r2SCAN run on ordered Cs₀.₅Rb₀.₅KS (space group P4mm) finished: theoretical band gap = 2.7 eV
rVV10 run on InSnSe₃ (space group P-31m) finished: formation energy = -0.3 eV/atom